formula & symmetry & method & result \\
\hline
Y$_{3}$Cu$_{2}$Ag & P4/mmm & r2SCAN & plasma frequency 4.85 eV; RMS Fermi velocity 5.94 ×10⁵ m/s; ρ$_{0λ}$ product 12.7 ×10⁻¹⁶ Ω m²; smallest principal plasma frequency 4.63 eV; maximum plasma frequency 4.96 eV; ρ$_{0λ}$ along the best axis 11.8 ×10⁻¹⁶ Ω m² \\
Sr8P2N3 & C2/m & r2SCAN+rVV10 & plasma frequency 0.92 eV; RMS Fermi velocity 2.94 ×10⁵ m/s; ρ$_{0λ}$ product 208 ×10⁻¹⁶ Ω m²; smallest principal plasma frequency 0.76 eV; maximum plasma frequency 1.07 eV; ρ$_{0λ}$ along the best axis 127 ×10⁻¹⁶ Ω m² \\
Ni$_{3}$Ge$_{4}$ & C2/m & r2SCAN & plasma frequency 4.60 eV; RMS Fermi velocity 5.21 ×10⁵ m/s; ρ$_{0λ}$ product 13.4 ×10⁻¹⁶ Ω m²; smallest principal plasma frequency 3.33 eV; maximum plasma frequency 5.52 eV; ρ$_{0λ}$ along the best axis 9.72 ×10⁻¹⁶ Ω m² \\
Y2MoRu3 & R-3m & r2SCAN & plasma frequency 4.68 eV; RMS Fermi velocity 4.83 ×10⁵ m/s; ρ$_{0λ}$ product 11.8 ×10⁻¹⁶ Ω m²; smallest principal plasma frequency 4.32 eV; maximum plasma frequency 5.32 eV; ρ$_{0λ}$ along the best axis 9.75 ×10⁻¹⁶ Ω m² \\
Ca$_{2}$Ni$_{3}$SnGe & Pmma & r2SCAN & plasma frequency 2.68 eV; RMS Fermi velocity 3.13 ×10⁵ m/s; ρ$_{0λ}$ product 23.5 ×10⁻¹⁶ Ω m²; smallest principal plasma frequency 1.19 eV; maximum plasma frequency 3.31 eV; ρ$_{0λ}$ along the best axis 15.5 ×10⁻¹⁶ Ω m² \\
BaSrRhO$_{3}$ & C2/m & r2SCAN & plasma frequency 2.29 eV; RMS Fermi velocity 4.83 ×10⁵ m/s; ρ$_{0λ}$ product 47.1 ×10⁻¹⁶ Ω m²; smallest principal plasma frequency 0.18 eV; maximum plasma frequency 3.93 eV; ρ$_{0λ}$ along the best axis 16.1 ×10⁻¹⁶ Ω m² \\
Hf$_{2}$PtAl$_{3}$ & R$\bar{3}$m & r2SCAN & plasma frequency 2.48 eV; RMS Fermi velocity 3.45 ×10⁵ m/s; ρ$_{0λ}$ product 29.8 ×10⁻¹⁶ Ω m²; smallest principal plasma frequency 2.04 eV; maximum plasma frequency 2.67 eV; ρ$_{0λ}$ along the best axis 26.4 ×10⁻¹⁶ Ω m² \\
Nb$_{2}$CrFe & P4/mmm & r2SCAN & plasma frequency 5.60 eV; RMS Fermi velocity 5.32 ×10⁵ m/s; ρ$_{0λ}$ product 8.88 ×10⁻¹⁶ Ω m²; smallest principal plasma frequency 5.56 eV; maximum plasma frequency 5.61 eV; ρ$_{0λ}$ along the best axis 8.67 ×10⁻¹⁶ Ω m² \\
Cu$_{5}$ZnGaAl$_{2}$ & Cmc2$_{1}$ & r2SCAN & plasma frequency 5.75 eV; RMS Fermi velocity 7.72 ×10⁵ m/s; ρ$_{0λ}$ product 12.4 ×10⁻¹⁶ Ω m²; smallest principal plasma frequency 4.68 eV; maximum plasma frequency 6.32 eV; ρ$_{0λ}$ along the best axis 10.5 ×10⁻¹⁶ Ω m² \\
LaYPd$_{4}$Ga$_{2}$ & P$\bar{6}$m2 & r2SCAN & plasma frequency 4.73 eV; RMS Fermi velocity 5.94 ×10⁵ m/s; ρ$_{0λ}$ product 13.9 ×10⁻¹⁶ Ω m²; smallest principal plasma frequency 3.23 eV; maximum plasma frequency 5.33 eV; ρ$_{0λ}$ along the best axis 11.3 ×10⁻¹⁶ Ω m² \\
Sr$_{3}$Pd$_{7}$B$_{2}$ & R$\bar{3}$m & r2SCAN & plasma frequency 2.70 eV; RMS Fermi velocity 4.76 ×10⁵ m/s; ρ$_{0λ}$ product 34.6 ×10⁻¹⁶ Ω m²; smallest principal plasma frequency 2.19 eV; maximum plasma frequency 3.50 eV; ρ$_{0λ}$ along the best axis 22.1 ×10⁻¹⁶ Ω m² \\
Zn2MnAl3S8 & R-3m & r2SCAN & plasma frequency 1.19 eV; RMS Fermi velocity 2.48 ×10⁵ m/s; ρ$_{0λ}$ product 96.7 ×10⁻¹⁶ Ω m²; smallest principal plasma frequency 1.05 eV; maximum plasma frequency 1.42 eV; ρ$_{0λ}$ along the best axis 68.4 ×10⁻¹⁶ Ω m² \\
La$_{3}$Cu$_{4}$Ge$_{4}$ & Immm & r2SCAN & plasma frequency 2.76 eV; RMS Fermi velocity 4.57 ×10⁵ m/s; ρ$_{0λ}$ product 31.3 ×10⁻¹⁶ Ω m²; smallest principal plasma frequency 2.37 eV; maximum plasma frequency 3.40 eV; ρ$_{0λ}$ along the best axis 21.3 ×10⁻¹⁶ Ω m² \\
Rb3PaPu2S6 & C2/m & r2SCAN+rVV10 & plasma frequency 0.55 eV; RMS Fermi velocity 0.69 ×10⁵ m/s; ρ$_{0λ}$ product 125 ×10⁻¹⁶ Ω m²; smallest principal plasma frequency 0.27 eV; maximum plasma frequency 0.72 eV; ρ$_{0λ}$ along the best axis 77.3 ×10⁻¹⁶ Ω m² \\
Y$_{5}$SiS$_{5}$ & C2/m & r2SCAN & plasma frequency 2.85 eV; RMS Fermi velocity 6.28 ×10⁵ m/s; ρ$_{0λ}$ product 38.6 ×10⁻¹⁶ Ω m²; smallest principal plasma frequency 2.56 eV; maximum plasma frequency 3.32 eV; ρ$_{0λ}$ along the best axis 29.5 ×10⁻¹⁶ Ω m² \\
PuWC$_{2}$ & Pnma & r2SCAN & plasma frequency 0.60 eV; RMS Fermi velocity 1.09 ×10⁵ m/s; ρ$_{0λ}$ product 160 ×10⁻¹⁶ Ω m²; smallest principal plasma frequency 0.40 eV; maximum plasma frequency 0.69 eV; ρ$_{0λ}$ along the best axis 127 ×10⁻¹⁶ Ω m² \\
Sr2Cu2AsP & P-6m2 & r2SCAN & plasma frequency 0.43 eV; RMS Fermi velocity 2.32 ×10⁵ m/s; ρ$_{0λ}$ product 696 ×10⁻¹⁶ Ω m²; smallest principal plasma frequency 0.21 eV; maximum plasma frequency 0.51 eV; ρ$_{0λ}$ along the best axis 524 ×10⁻¹⁶ Ω m² \\
Sr2Pt2Si & C2/c & r2SCAN & plasma frequency 2.78 eV; RMS Fermi velocity 4.03 ×10⁵ m/s; ρ$_{0λ}$ product 28.2 ×10⁻¹⁶ Ω m²; smallest principal plasma frequency 1.50 eV; maximum plasma frequency 4.30 eV; ρ$_{0λ}$ along the best axis 12.8 ×10⁻¹⁶ Ω m² \\
La$_{2}$YCoIn & P4/mmm & r2SCAN & plasma frequency 3.62 eV; RMS Fermi velocity 4.04 ×10⁵ m/s; ρ$_{0λ}$ product 16.2 ×10⁻¹⁶ Ω m²; smallest principal plasma frequency 2.72 eV; maximum plasma frequency 4.00 eV; ρ$_{0λ}$ along the best axis 13.6 ×10⁻¹⁶ Ω m² \\
ordered Hf$_{0.5}$Ti$_{0.5}$Nb & F$\bar{4}$3m & r2SCAN & plasma frequency 5.79 eV; RMS Fermi velocity 4.53 ×10⁵ m/s; ρ$_{0λ}$ product 7.06 ×10⁻¹⁶ Ω m²; spin polarization of the current 23 % \\
Sr3FeRhO7 & I4mm & r2SCAN+U & plasma frequency 2.45 eV; RMS Fermi velocity 3.79 ×10⁵ m/s; ρ$_{0λ}$ product 32.6 ×10⁻¹⁶ Ω m²; smallest principal plasma frequency 0.04 eV; maximum plasma frequency 3.00 eV; ρ$_{0λ}$ along the best axis 21.7 ×10⁻¹⁶ Ω m² \\
Ca$_{2}$Ir$_{3}$In$_{5}$ & Cmc2$_{1}$ & r2SCAN & plasma frequency 3.21 eV; RMS Fermi velocity 4.47 ×10⁵ m/s; ρ$_{0λ}$ product 22.2 ×10⁻¹⁶ Ω m²; smallest principal plasma frequency 1.88 eV; maximum plasma frequency 4.15 eV; ρ$_{0λ}$ along the best axis 13.1 ×10⁻¹⁶ Ω m² \\
Pt2As & P63/mmc & r2SCAN & plasma frequency 5.11 eV; RMS Fermi velocity 7.41 ×10⁵ m/s; ρ$_{0λ}$ product 14.8 ×10⁻¹⁶ Ω m²; smallest principal plasma frequency 5.09 eV; maximum plasma frequency 5.11 eV; ρ$_{0λ}$ along the best axis 14.3 ×10⁻¹⁶ Ω m² \\
TiAgAl$_{2}$ & P4/mmm & r2SCAN & plasma frequency 4.54 eV; RMS Fermi velocity 5.24 ×10⁵ m/s; ρ$_{0λ}$ product 13.6 ×10⁻¹⁶ Ω m²; smallest principal plasma frequency 4.16 eV; maximum plasma frequency 5.22 eV; ρ$_{0λ}$ along the best axis 9.96 ×10⁻¹⁶ Ω m² \\
Sc$_{6}$PN$_{2}$S$_{3}$ & C2/m & r2SCAN & plasma frequency 2.86 eV; RMS Fermi velocity 4.21 ×10⁵ m/s; ρ$_{0λ}$ product 27.2 ×10⁻¹⁶ Ω m²; smallest principal plasma frequency 2.57 eV; maximum plasma frequency 3.26 eV; ρ$_{0λ}$ along the best axis 20.3 ×10⁻¹⁶ Ω m² \\
La2PtCu2 & C2/m & r2SCAN & plasma frequency 2.90 eV; RMS Fermi velocity 3.52 ×10⁵ m/s; ρ$_{0λ}$ product 22.3 ×10⁻¹⁶ Ω m²; smallest principal plasma frequency 2.61 eV; maximum plasma frequency 3.28 eV; ρ$_{0λ}$ along the best axis 17.8 ×10⁻¹⁶ Ω m² \\
Y$_{3}$Ga$_{4}$Al$_{4}$ & Immm & r2SCAN & plasma frequency 3.45 eV; RMS Fermi velocity 4.82 ×10⁵ m/s; ρ$_{0λ}$ product 21.9 ×10⁻¹⁶ Ω m²; smallest principal plasma frequency 3.23 eV; maximum plasma frequency 3.57 eV; ρ$_{0λ}$ along the best axis 20.0 ×10⁻¹⁶ Ω m² \\
Sr$_{7}$Pd$_{2}$Ag$_{2}$ & Imm2 & r2SCAN & plasma frequency 2.63 eV; RMS Fermi velocity 4.08 ×10⁵ m/s; ρ$_{0λ}$ product 30.6 ×10⁻¹⁶ Ω m²; smallest principal plasma frequency 2.49 eV; maximum plasma frequency 2.71 eV; ρ$_{0λ}$ along the best axis 27.7 ×10⁻¹⁶ Ω m² \\
BaCa$_{2}$Ag & Cmcm & r2SCAN & plasma frequency 2.72 eV; RMS Fermi velocity 3.53 ×10⁵ m/s; ρ$_{0λ}$ product 25.0 ×10⁻¹⁶ Ω m²; smallest principal plasma frequency 2.54 eV; maximum plasma frequency 2.97 eV; ρ$_{0λ}$ along the best axis 21.0 ×10⁻¹⁶ Ω m² \\
Ba$_{2}$MnIr$_{3}$O$_{12}$ & R$\bar{3}$m & r2SCAN & plasma frequency 0.95 eV; RMS Fermi velocity 1.27 ×10⁵ m/s; ρ$_{0λ}$ product 81.9 ×10⁻¹⁶ Ω m²; smallest principal plasma frequency 0.92 eV; maximum plasma frequency 0.96 eV; ρ$_{0λ}$ along the best axis 74.5 ×10⁻¹⁶ Ω m² \\
Y5HfZn6 & Immm & r2SCAN & plasma frequency 2.63 eV; RMS Fermi velocity 2.95 ×10⁵ m/s; ρ$_{0λ}$ product 23.4 ×10⁻¹⁶ Ω m²; smallest principal plasma frequency 2.38 eV; maximum plasma frequency 2.76 eV; ρ$_{0λ}$ along the best axis 21.5 ×10⁻¹⁶ Ω m² \\
YCBr & C2/m & r2SCAN+rVV10 & plasma frequency 3.80 eV; RMS Fermi velocity 7.04 ×10⁵ m/s; ρ$_{0λ}$ product 25.6 ×10⁻¹⁶ Ω m²; smallest principal plasma frequency 0.39 eV; maximum plasma frequency 5.24 eV; ρ$_{0λ}$ along the best axis 13.6 ×10⁻¹⁶ Ω m² \\